Computed values

BaSrHfTiO6 in No. 47 by AM05 (remark: doubtful: it includes the strain energy of another functional's geometry) -> ΔE_mix vs. P4/mmm BaSrTi2O6 and P4/mmm BaSrHf2O6 11.19 meV/atom